First-principles data

Within RPBE, interstitial C at the Σ5 (210)[001] symmetric tilt grain boundary in fluorite NiSi2 (one solute atom per 1.30 nm²) (remark: not checked against measurements; may depend strongly on the coverage; the cut leaves faces that lie above the crystal's plain ones) is found to have a Rice-Wang change in the work of separation per solute atom (negative if embrittling) (solute at its most stable site on either fracture surface) of 0.12 eV.
N on O's site next to S on O's site in wurtzite ZnO (P63mc) (charge +2, spin 1/2, about C1 symmetry, nucleus: S with 1 N at 1.67 Å and 3 Zn at 2.33 to 2.38 Å, part of the defect, 1.67 Å from the atom with the most spin) was studied in HSE06 hybrid DFT (remark: the isotropic part lacks core polarization), where its isotropic ³³S hyperfine coupling a equals 6.54 MHz and its axial ³³S hyperfine coupling b (A∥ = a + 2b) equals 36.6 MHz.
Within BEEF-vdW on rescaled rev-vdW-DF2 geometries, substitutional Hf on one Al site 2.9 Å below the Al-terminated NiAl(100) surface (remark: the same calculation in rev-vdW-DF2 missed its lab check on pure metals) is found to have a segregation energy (from the like site 5.7 Å deep, negative if this site is favored) of -0.23 eV.
aqueous [SnI(H2O)5]⁺ (pentagonal pyramidal, singlet) was studied in ωB97M-V/SMD//B3LYP-D4 with 12 explicit outer waters, where its total intrinsic atomic orbital charge on the outer waters equals 0.31 e.
Within binary-encounter-Bethe (BEB) theory on G0W0 levels//ωB97X-D3(BJ), gaseous HfCp(OH) (name: (cyclopentadienyl)(hydroxo)hafnium) (remark: not checked against measurements; spin-contaminated) is found to have a total electron-impact ionization cross section at 50 eV of 19.7 Å², a total electron-impact ionization cross section at 70 eV of 20.3 Å², a total electron-impact ionization cross section at 100 eV of 19.4 Å², a total electron-impact ionization cross section at 200 eV of 15.1 Å², a total electron-impact ionization cross section at 500 eV of 8.79 Å² and a total electron-impact ionization cross section at 1000 eV of 5.31 Å².
Within PBEsol on HSE06 geometries, Sc on Mg's site next to Ti on Mg's site in MgO (Fm-3m) (charge +1, spin 1, about C2v symmetry, nucleus: Ti with 6 O at 2.13 to 2.16 Å, part of the defect and with the most spin) (remark: not checked against measurements) is found to have a quadrupole coupling eQVzz/h of ⁴⁷Ti of -32.5 MHz.
A surface Ti atom (bonded to 5 N, and to Cl of the adsorbate; level with the adsorbate-free surface's top heavy atom; one of 4 alike) beside intact adsorbed GeCl4 on bare TiN(100) (coverage 0.86 per nm²) was studied in r²SCAN+rVV10 (remark: partly dissociated, with a bond stretched by over 18%), where its shortest bond length Ti-N equals 2.10 Å, its longest bond length Ti-N equals 2.13 Å and its bond length Ti-Cl (to the adsorbate) equals 2.50 Å.
The etch step (*Si)2SiF2 + Cl2(g) → (*Si)SiClF2 + *SiCl (Cl2 breaking the Si-Si back bond; once the site has reacted with 1 F2) on Si(100)-(2×1), with one F on each dimer atom (1.18 nm² cell) was studied in r²SCAN+rVV10 (remark: not checked against measurements), where its adsorption energy before reaction (negative if bound) equals -0.24 eV and its reaction energy (from the separated reactants to the product, at the best site found) equals -2.88 eV.